- tetragonal Ga₂CoS₄ [I-42m]: r2SCAN meta-GGA mean Co spin moment together with the spin it induces in its surroundings 3 Bohr magnetons
- MnCrCl6 [C2]: r2SCAN+U+rVV10 mean Mn spin moment together with the spin it induces in its surroundings 4 Bohr magnetons, mean Cr spin moment together with the spin it induces in its surroundings 3 Bohr magnetons
- C5H5CuN3O5 [Pnma]: r2SCAN+rVV10 mean Cu spin moment together with the spin it induces in its surroundings 1 Bohr magnetons
- trigonal MoSrAsO₆ [P312]: r2SCAN+U mean Mo spin moment together with the spin it induces in its surroundings 1 Bohr magnetons
- orthorhombic NiCoCr₂ [Pmmm]: r2SCAN meta-GGA mean Co spin moment together with the spin it induces in its surroundings 1.21 Bohr magnetons
- monoclinic ReBa₂F₈ [C2/m]: r2SCAN meta-GGA mean Re spin moment together with the spin it induces in its surroundings 3 Bohr magnetons
- Li3Al2CrO6 [C2/m]: r2SCAN+U mean Cr spin moment together with the spin it induces in its surroundings 3 Bohr magnetons
- monoclinic HfCrAgS₄ [P2/m]: r2SCAN meta-GGA mean Cr spin moment together with the spin it induces in its surroundings 3 Bohr magnetons
- monoclinic VMgSi₂O₆ [C2/c]: r2SCAN+U mean V spin moment together with the spin it induces in its surroundings 3 Bohr magnetons
- orthorhombic Pt₂MgCuO₆ [Cmmm]: r2SCAN+U mean Cu spin moment together with the spin it induces in its surroundings 1 Bohr magnetons
- Ag2MnF8 [C2/m]: r2SCAN+U mean Ag spin moment together with the spin it induces in its surroundings 1 Bohr magnetons, mean Mn spin moment together with the spin it induces in its surroundings 3 Bohr magnetons
- monoclinic V₂S₃O₁₂ [C2/c]: r2SCAN+U mean V spin moment together with the spin it induces in its surroundings 2 Bohr magnetons